1. baddeleyite-type HfO₂, H-Mg pair (Hᵢ–Mg_Hf): DFT-HSE06 (remark: the host may rearrange around Mg_Hf–H_i(+1); shallow levels aren't counted) most positive stable charge state 1 e
2. beta-Ga₂O₃ in C2/m, no. 12, C-Be pair (C_O–Be_Ga): DFT-HSE06 (remark: Be_Ga–C_O(+5) has rearranged away from the named sites; Be_Ga–C_O(+5) may not be converged; shallow levels aren't counted) most positive stable charge state 5 e